First-principles data

| crystal | space group | case | method | remark | result |
|---|---|---|---|---|---|
| gas-phase reaction CH3C(CH3)NH → CH3C(CH3)N + H | - | - | ωB97M(2)//PBE0-D3(BJ) | not checked against measurements | 298 K enthalpy of reaction 379.0 kJ mol⁻¹ |
| diamond-cubic Ge | - | substitutional phosphorus atom adjacent to a fluorine interstitial (P(Ge)–Fᵢ), at the measured lattice, charge 0, C3v symmetry, atom: the defect's F, with 4 Ge as neighbours | r²SCAN | the cell may be too small | largest principal self-force constant with all other atoms frozen 5.32 eV/Å²; on-site IFC (intermediate axis, other atoms fixed) 3.35 eV/Å²; on-site force constant along the softest direction (all other atoms fixed) 3.29 eV/Å² |
| the aqueous cleavage of the Si-Ge bond of SiH(GeH3)2-GeH3 (a cluster model of SiGe) by F⁻ | - | 3 further explicit waters, etchant at 1 mol/L, associative path | ωB97M-V/SMD//B3LYP-D4 | this method missed its lab check; no saddle was found, so a constrained structure stands in for it | ΔG‡(TS2) with respect to the separated reactants for Si–Ge bond scission at 25 °C 77.3 kJ mol⁻¹ |
| Si(100)-(2×1), with one H on each dimer atom | - | one impact of a neutral 50 eV Ar atom, incident along the normal, on a line that passes 1.92 Å from Si 1.2 Å below the top and 0.14 Å from Si 2.5 Å below the top, slab at 0 K, depths below the host's highest atom, negative above it | r2SCAN molecular dynamics | one trajectory, not a mean | slab kinetic energy at 0.8 fs 0.00 eV; slab kinetic energy at 5 fs 0.00 eV; slab kinetic energy at 9.2 fs 0.00 eV; slab kinetic energy at 13.4 fs 0.01 eV; slab kinetic energy at 17.7 fs 0.03 eV; slab kinetic energy at 22.1 fs 0.31 eV |
| NH₂/NH-terminated β-Si₃N₄(0001) with 6.0 NH₂ nm⁻² and 6.0 NH nm⁻² | - | Hf atom (in Cl2H3HfN2; bonded to 2 N and 2 Cl, and to 4 N of the surface) of the adsorbed product of the step N-HfCl3* + N2H4 → N-HfCl2(NHNH2)* + HCl (earlier: HfCl4 binds at N-H and loses Cl as HCl), 0.67 nm⁻² coverage | r2SCAN ΔSCF on r2SCAN+rVV10 geometries | its lab check passed, but had no case like this; its calibration, in a metal, may not carry over; the product may have lower forms; less sure for a transition metal in a compound | Hf 4f7/2 XPS peak position on a binding-energy scale zeroed at the adsorbate-free surface's vacuum level and calibrated with one measured line 19.99 eV |
| HF/Si₀.₅Ge₀.₅(100) adsorption system, clean p(2×2) substrate with buckled dimers | - | 0.82 intact molecules per nm² | ωB97M-V//r2SCAN+rVV10 | the same calculation in r2SCAN+rVV10 missed its lab check; one random arrangement of the alloy | energy of adsorption, negative when adsorption is favorable -0.39 eV |
| cubic intermetallic RuAl | Pm3̄m | vacancy-mediated germanium diffusion, substitutional on the Al site, paired with V_Al | r²SCAN | a structure wasn't relaxed in its final electronic state | Bader charge on Ge at the saddle point 0.23 e; transition-state germanium magnetic moment 0.0 Bohr magnetons; defect relaxation volume in the saddle-point configuration 1.4 Å3; minimum Ge-Ru distance at the transition state 2.54 Å; minimum Ge-Al distance at the transition state 2.99 Å |
| N dangling bond (backed by three Ga) with O in place of the N near the interface of Si3N4 on the polar faces of GaN | - | 1.0 Å deep in GaN, interface 2, N-face (0001̄) GaN/Si₃N₄ | r²SCAN | one site in one model; not checked against measurements | passivation reaction energy (negative if exothermic) exchanging atoms with O2 molecules and N2 molecules (Fermi level at mid-gap of GaN) -3.91 eV |
| an isolated pair of neutral Se and Tl atoms | - | lowest electronic state found, relative to the separate atoms | scalar-relativistic MP2 | not checked against measurements; lacks spin-orbit coupling, which matters here | V(r = 1.1 Å) 146.9 eV; V(r = 1.2 Å) 93.32 eV; V(r = 1.3 Å) 59.74 eV; V(r = 1.4 Å) 38.15 eV; V(r = 1.5 Å) 24.01 eV; V(r = 1.6 Å) 14.63 eV |
| bare NiAl(110) | - | Cl atom (in Cl2HSi; bonded to Si; one of 2 alike) of reacted SiHCl3 (split into Cl2HSi (on Ni) and Cl (on Al and Ni)), coverage 1.08 per nm² | RPBE ΔSCF on r2SCAN+rVV10 geometries | not checked against measurements; other products may be lower | Cl 2p3/2 binding energy plus the adsorbate-free surface's work function minus the 2p3/2 binding energy of Cl bonded to Si in gaseous SiHCl₃ -2.76 eV |
| gas-phase dissociative ionization e⁻ + W(NtBu)2 → W(NtBu)⁺ + NtBu + 2 e⁻ | - | - | ωB97M-V//ωB97X-D3(BJ) | not checked against measurements; spin-contaminated | thermodynamic threshold energy at 0 K 11.93 eV |
| orthorhombic W₂CoB₂ (tungsten cobalt boride) | Immm | - | r2SCAN + spin-orbit coupling + Boltzmann transport | the same calculation in r2SCAN missed its lab check | phonon-limited electrical resistivity along a at 295 K 20.5 μΩ-cm; phonon-limited electrical resistivity along b at 295 K 15.7 μΩ-cm; electron-phonon resistivity at 295 K along [001] 27.7 μΩ-cm; direction-averaged phonon-limited resistivity at 295 K 20.2 μΩ-cm |
| theta-Al2O3 | C2/m | interstitial H next to interstitial H, charge 0, Cs symmetry, local vibrational mode: the highest of 5, mainly a stretch of H-H | r²SCAN | - | harmonic vibrational frequency 4413 cm^-1; harmonic wavenumber with deuterium substituted for both of the defect's hydrogen atoms 3122 cm^-1 |
| zircon-type O₄SiZr | - | oxygen vacancy (V(O)), charge +2, atom: Si with 4 O at 1.60 to 1.75 Å, 2.5 Å from the defect | r²SCAN | - | Si Bader charge q (ground state) 3.16 e; Δq_Bader(Si) relative to the pristine bulk -0.03 e |
| pair of neutral Ti and V atoms in vacuum | - | for the lowest-energy unrestricted determinant found | scalar-relativistic CCSD(T) | less sure, as one determinant describes the pair poorly; unlike r2SCAN's | N↑ − N↓ at 1.6 Å separation 1 |
| amorphous InGaZnO_x (In/Ga/Zn molar ratio 1/2/1) | - | O atom (of a hydroxyl; neighbours In at 2.06 Å (which has 6 O), In at 2.17 Å (6 O); H at 0.985 Å; 0.98 Å from the defect) at interstitial H (charge -1; as a hydroxyl; nearest metals In at 2.5 Å, In at 2.6 Å, In at 2.6 Å, Ga at 2.9 Å and In at 3.0 Å) | HSE06 on r2SCAN geometries | such values missed their lab check; a learned potential made the glass; it may ionize in a larger cell; metals trap two of the electrons, and in HSE06 such forms are almost never as stable as charge +1; includes a lasting rearrangement of the glass; the sign means little, as η is near 1 | NQCC C_Q for ¹⁷O 5.92 MHz; asymmetry parameter η of the electric field gradient tensor 0.82 |
| a-SiO₂ with a surface OH coverage of 4.1 per nm² | - | reaction O-H* + Ta(NtBu)(NMe2)3 → O-Ta(NtBu)(NMe2)2* + HNMe2 (Ta(NtBu)(NMe2)3 = (tert-butylimido)tris(dimethylamido)tantalum), surface cell area 1.45 nm², p = 10 Pa | transition-state theory on HSE06-D3(BJ)//r2SCAN+rVV10 | r2SCAN+rVV10 missed its lab check on sticking probabilities; a lower path may exist; one patch of a glass that a learned potential made; the saddle may be that of another motion; the slab has a lower form | log10(r_net / s⁻¹) per site at 150 °C, competing reactions neglected 4.1; log10(r_net / s⁻¹) per site at 250 °C, competing reactions neglected 4.1; log10(r_net / s⁻¹) per site at 350 °C, competing reactions neglected 4.0; log10(r_net / s⁻¹) per site at 450 °C, competing reactions neglected 3.9 |
| orthorhombic TiSi₂ (titanium silicide) | Cmcm | one F atom captured by the Ti monovacancy, F next to 1 Si, host Si displaced off the lattice sites, including the vacancy's formation, F taken from F2 gas, removed Ti referred to the pure element | PBEsol on rescaled r2SCAN geometries | not checked against measurements | dissolution energy neglecting zero-point vibrations 1.53 eV; dissolution energy with r2SCAN zero-point correction 1.56 eV |
| amorphous Ta₅₀N₃₂O₁₈ with one added Ag atom | - | relaxed from the largest voids, site-averaged | r²SCAN | not checked against measurements; a learned potential made the glass; the glass settled further at some sites | solution energy relative to bulk Ag 1.93 eV |
| aqueous cleavage of the Si-O bond of Si(CH(CH3)2)(OH)2-OSiH3 (a cluster model of a low-k film or a silane's monolayer) by water | - | microsolvated by 3 additional waters, in pure water, associative channel | LC-ωPBE-D3(BJ)/SMD//B3LYP-D4 | this method missed its lab check | Gibbs free energy of activation ΔG‡ at 25 °C for the greatest climb from the reactants or any previously reached minimum 112.8 kJ mol⁻¹; base-10 logarithm of the per-bond Eyring rate (s⁻¹) in neat water at 25 °C -7.0 |
| alpha-Ga2O3 | R-3c | Sb on Ga's site, charge +2, no free-carrier scattering, 1e20 defects/cm³, averaged over directions | PBEsol (partly with r2SCAN force constants) + T-matrix and Boltzmann transport | the same calculation in r2SCAN missed its lab check on dopants that give free carriers | κ_lat at 300 K with the defects modeled as pure mass disorder 14.6 W/(m·K) |
| gas-phase dissociation RuO2H2⁺ (rearranged) → Ru(O)H2⁺ (rearranged) + O | - | - | ωB97M-V//ωB97X-D3(BJ) | not checked against measurements; unsure, as CCSD(T) disagrees | D(0 K) 2.75 eV |
| monoclinic HfO₂ | - | indium on the hafnium site adjacent to an oxygen vacancy (In(Hf)–V(O)), charge 0, spin 1/2, on the O site with 3 Hf at a mean 2.08 Å, about C1 symmetry, nucleus: Hf with 6 O at 2.03 to 2.16 Å, 3.86 Å from the atom with the most spin | r2SCAN on HSE06 geometries | this charge is never the stable one; the isotropic part lacks core polarization | Hf-177 isotropic HFCC 60.2 MHz; axial hyperfine constant b of hafnium-177 with A∥ = a + 2b 5.88 MHz |
| cyclo[CH(SiH2)CHCHCHCH] adsorbed on Mo/Si-terminated tetragonal MoSi2(110) | - | - | rev-vdW-DF2 | - | minimum Si-Si bond length between adsorbate and surface 2.40 Å; closest Si(ads)–Mo(surf) contact 2.55 Å; closest H(ads)–Mo(surf) contact 1.88 Å; closest C(ads)–Mo(surf) contact 2.35 Å; closest C(ads)–Si(surf) contact 1.96 Å; r_max(Si–H), adsorbate-internal bonds 1.66 Å |